{"formula": "orthorhombic Ca3Mg3Zn8", "sg": "Immm, No. 71", "xc": "r²SCAN", "resistivity times mean free path along worst axis [×10⁻¹⁶ Ω m²]": 20.5}